DFT results

monoclinic HfO2, substitutional aluminum impurity at the hafnium site next to a substitutional indium impurity at the hafnium site, charge -1, spin 1/2, about C1 symmetry, nucleus: Hf with 7 O at 2.03 to 2.28 Å, 3.68 Å from the atom with the most spin by r²SCAN on HSE06 geometries (remark: this charge is never the stable one; the isotropic part lacks core polarization) => ¹⁷⁷Hf isotropic hyperfine parameter a_iso -5.50 MHz, ¹⁷⁷Hf anisotropic hyperfine parameter b (A∥ = a + 2b) 0.93 MHz